Calculated properties

a calculation of effective masses (r²SCAN on HSE06+D3's structure, without spin-orbit coupling) run on SbSeI (Pnma) finished: mean hole mass = 0.94 mₑ, density-of-states mass of the electrons = 0.92 mₑ, electron mass in the lightest direction = 0.20 mₑ, electron mass in the heaviest direction = 0.83 mₑ, electrons' distance to the next band at their edge = 0.19 eV, density-of-states mass of the holes = 2.98 mₑ
r²SCAN, averaged at 300 K run on orthorhombic Tl5TaO5 (Cmc21) finished: mean hole mass = 1.26 mₑ
r²SCAN, averaged at 300 K run on sillenite-type Bi12TiO20 finished: mean hole mass = 1.37 mₑ
a calculation of effective masses (r²SCAN on HSE06's structure, without spin-orbit coupling) run on cubic Be4TeO7 (F-43m) finished: mean hole mass = 2.57 mₑ, density-of-states mass of the electrons = 0.35 mₑ, electron mass in the lightest direction = 0.35 mₑ, electron mass in the heaviest direction = 0.35 mₑ, electrons' distance to the next band at their edge = 5.00 eV, density-of-states mass of the holes = 6.16 mₑ
r²SCAN+rVV10, averaged at 300 K run on orthorhombic K2CdSn (Cmcm) finished: mean hole mass = 0.76 mₑ
a calculation of effective masses (r²SCAN on HSE06+D3's structure, without spin-orbit coupling) run on trigonal Cs2O (cesium oxide) (P-3m1) finished: mean hole mass = 1.54 mₑ, density-of-states mass of the electrons = 0.39 mₑ, electron mass in the lightest direction = 0.38 mₑ, electron mass in the heaviest direction = 0.43 mₑ, electrons' distance to the next band at their edge = 1.92 eV, density-of-states mass of the holes = 4.97 mₑ
r²SCAN, averaged at 300 K run on monoclinic Sr2HfSnO6 (P21/c) finished: mean hole mass = 2.88 mₑ
r²SCAN, averaged at 300 K run on monoclinic MgAs2O4 (P21/c) finished: mean hole mass = 5.01 mₑ
PBE, averaged at 300 K run on hexagonal CuScTe2 (P63mc) finished: mean hole mass = 0.39 mₑ
r²SCAN, averaged at 300 K run on rhombohedral Hg7As6O18 (R32) finished: mean hole mass = 4.50 mₑ
a calculation of effective masses (r²SCAN on HSE06's structure, without spin-orbit coupling) run on trigonal BiGeSbO6 (P312) finished: mean hole mass = 0.64 mₑ, density-of-states mass of the electrons = 0.44 mₑ, electron mass in the lightest direction = 0.37 mₑ, electron mass in the heaviest direction = 0.69 mₑ, electrons' distance to the next band at their edge = 1.68 eV, density-of-states mass of the holes = 1.01 mₑ
a calculation of effective masses (r²SCAN on HSE06's structure, without spin-orbit coupling) run on KYO2 (P63/mmc) finished: mean hole mass = 3.36 mₑ, density-of-states mass of the electrons = 1.71 mₑ, electron mass in the lightest direction = 0.75 mₑ, electron mass in the heaviest direction = 0.80 mₑ, electrons' distance to the next band at their edge = 0.77 eV, density-of-states mass of the holes = 10.93 mₑ
r²SCAN+rVV10, averaged at 300 K run on orthorhombic LiSrAs (Pnma) finished: mean hole mass = 0.486 mₑ
r²SCAN, averaged at 300 K run on CaGa2P2 (P63/mmc) finished: mean hole mass = 0.20 mₑ
r²SCAN+U, averaged at 300 K run on trigonal MnBr2 (manganese(II) bromide) (P-3m1) finished: mean hole mass = 2.44 mₑ
r²SCAN, averaged at 300 K run on rhombohedral BiIrBr6 (R3) finished: mean hole mass = 5.69 mₑ